First-principles data

Calculations on cubic NiSr₂SbO₆ (space group Fm3̄m) with GGA-PBEsol yield a highest Γ-point phonon frequency of the simulation cell of 717.0 cm⁻¹, a VRH Poisson's ratio of 0.255, a polycrystalline longitudinal sound velocity of 6.792 km/s, an aggregate shear-wave velocity VS of 3.894 km/s and a Debye temperature derived from elastic moduli of 563.6 K.
Calculations on hexagonal intermetallic ScPt₃Al₂ (101̄0) (space group P6₃/mmc) (7.4 Å thick layer) with GGA-PBEsol yield a work function of 4.57 eV.
With r²SCAN, we obtain for monoclinic Sc₆P₂As₃Sb (space group C2/m) a B0 of 90 GPa.
With HSE, we obtain for monoclinic Ba₃ZnHgP₄ (barium zinc mercury phosphide) (space group Cm) (remark: doubtful: it includes the strain energy of another functional's geometry) a mixing enthalpy with respect to C2/m Ba₃Zn₂P₄ and C2/m Ba₃Hg₂P₄ of 8.225 meV/atom.
With GGA-PBEsol, we obtain for tetragonal intermetallic HfIn₂ (space group I4₁/amd) a cell volume per atom of 21.2 Å³/atom.
With r2SCAN+SOC, we obtain for CsCl-type InRh (space group Pm3̄m) a density of states within about 0.4 eV of the Fermi energy of 0.482 states/eV per atom.
With GGA-PBEsol, we obtain for monoclinic RhSbO₄ (010) (space group P2₁/c) (6.9 Å thick layer) a γ_surf of 1.36 J/m^2.
With r²SCAN, we obtain for a Mg-on-Cu substitution in L1₁-ordered CuPt (1-in-16 replacement) a density of states within about 0.4 eV of the Fermi energy of 0.459 states/eV per atom.
Calculations on a neutral In vacancy (site 1 of 3) in InAlPSb (space group Pmm2) (24-atom cell) with r2SCAN+rVV10 yield a theoretical ε(lowest unoccupied) − ε(highest occupied) of 0.000 eV.
Calculations on a (100) film of Co3PtPd2 (about 11 Å thick (on the ordered crystal's own axes), with Cu for the outermost Pd) with HSE yield a density of states within about 0.2 eV of the Fermi energy of 0.276 states/eV per atom, a spin polarization around the Fermi energy of -19.39 % and a largest local magnetic moment (spin contribution) of 2.333 μB.
With GGA-PBEsol, we obtain for a Hf-on-Ti substitution in γ-CuTi-type AgTi (1-in-16 replacement) an energy of substitution of 0.08 eV.
With SevenNet-0 (machine-learned potential), we obtain for a Sb-on-P substitution (3-fold site) in trigonal Ca₃Cu₂Zn₂P₄ (calcium copper zinc phosphide) (space group P3̄m1) (1-in-12 replacement) an energy of substitution of 1.06 eV.